Calculated properties

RhF* → Rh* + F* on Zn-precovered Rh(111) (11.9 Zn/nm²), surface cell area 1.01 nm² by rev-vdW-DF2 => Rh-F bond length in the transition state (breaking bond) 2.76 angstrom, transition-state imaginary-mode wavenumber with immobile slab atoms, sign dropped 58 cm^-1, net atomic Bader charges summed over the adsorbate in the transition state -0.94 e, zero-point energy contribution to the forward activation barrier -0.01 eV